DFT results

formula & space group & theory & shear modulus (Hill average) [GPa] & Young's modulus (Hill average) [GPa] & energy of mixing from MgSe and MgS in the F-43m structure [meV/atom] & Poisson's ratio (Hill average) & longitudinal speed of sound in a polycrystal [km/s] & transverse speed of sound in a polycrystal [km/s] \\
\hline
tetragonal ordered MgSe$_{0.5}$S$_{0.5}$ & P$\bar{4}$m2 & WC & 16.15 & 43.95 & 6.909 & 0.361 & 5.214 & 2.433 \\